Nb3N4 (space group Cmcm) / r2SCAN / density: 6.92 g/cm³ / formation energy with respect to competing phases: 16 meV/atom / cohesive energy (E_coh): 6.69 eV atom⁻¹ / D(EF): 0.22 per eV per atom
tetragonal Cu3Ga3In2P2S6 (space group P-4m2, No. 115) / r2SCAN+rVV10 / V/N: 20.1 Å3/atom
orthorhombic SiVY (space group Pnma, No. 62) / r2SCAN / V/N: 19.6 Å3/atom
monoclinic Bi5Ge2 (space group P21/m, No. 11) / r2SCAN+rVV10 / enthalpy of formation: 0.04 eV atom⁻¹
orthorhombic FrPtSb2Tl (space group Cmcm, No. 63), (1 1 0) slab / r2SCAN / specific surface energy: 0.09 J/m^2
orthorhombic Ru2Si (space group Pnma, No. 62) / r2SCAN / V/N: 13.0 Å3/atom
trigonal Mn2O7W (space group P3, No. 143) / r2SCAN+U+rVV10 / density: 6.72 g/cm³ / formation energy with respect to competing phases: 63 meV/atom
trigonal Co4Cu3O7 (space group P-3m1, No. 164) / r2SCAN+U / max. atomic moment: 2.31 μB / μ0M: 0.00 T / E(lowest non-FM order) − E(FM): -130 meV per magnetic atom
Fe6H (space group P4/mmm) / r2SCAN / calculated energy band gap: 0.00 eV
rhombohedral O5SeZr3 (space group R-3m, No. 166) / r2SCAN+rVV10 / density: 6.04 g/cm³ / formation energy with respect to competing phases: 49 meV/atom / cohesive energy (E_coh): 7.26 eV atom⁻¹
Hf2Ti3Co2Pd13 (space group P4/mmm) / r2SCAN / density: 11.27 g/cm³ / formation energy with respect to competing phases: 59 meV/atom / cohesive energy (E_coh): 5.10 eV atom⁻¹ / D(EF): 0.18 per eV per atom
SrC2 (space group C2/c) / r2SCAN / density: 3.46 g/cm³ / formation energy with respect to competing phases: 104 meV/atom / cohesive energy (E_coh): 5.72 eV atom⁻¹ [lab value: SrC2 (tetragonal, I4/mmm): density = 3.2 g/cm³]
monoclinic MnO5PbZr (space group C2/m, No. 12) / r2SCAN+U+rVV10 / enthalpy of formation: -2.37 eV atom⁻¹
BaCoRuO5 (space group P42/mmc) / r2SCAN / formation energy with respect to competing phases: 136 meV/atom
monoclinic C5H5N3S3 (space group C2/c, No. 15) / G₀W₀@r2SCAN / calculated smallest vertical QP gap minus fundamental QP gap (G₀W₀ without e–h interaction): 0.07 eV
monoclinic Cu2FO2Rh (space group P21/m, No. 11) / r2SCAN+U / net spin moment: 0.00 μB/atom
hexagonal strontium monoaluminate (space group P63, No. 173) / r2SCAN / density: 3.55 g/cm³ / formation energy with respect to competing phases: 7 meV/atom / cohesive energy (E_coh): 6.22 eV atom⁻¹
monoclinic F6FeMn (space group P2/c, No. 13) / r2SCAN+U / net spin moment: 0.00 μB/atom
orthorhombic LuO3Ti (space group Pnma, No. 62) / r2SCAN+U / enthalpy of formation: -3.56 eV atom⁻¹
trigonal AlGaMnS4 (space group P3m1, No. 156) / r2SCAN+rVV10 / shear elastic modulus: 24 GPa / Young's modulus (Y): 60 GPa
Sr2V3O9 (space group Cc) / HSE06 / calculated lowest direct bandgap: 3.24 eV / density: 4.21 g/cm³ / formation energy with respect to competing phases: -2 meV/atom
Y2TaPdS6 (space group P21/c) / r2SCAN+rVV10 / enthalpy of formation: -1.57 eV atom⁻¹
tetragonal Ga6Mn2P (space group P4/mmm, No. 123) / r2SCAN / V/N: 21.2 Å3/atom
triclinic AgAuCF6 (space group P-1, No. 2) / r2SCAN+rVV10 / V/N: 13.6 Å3/atom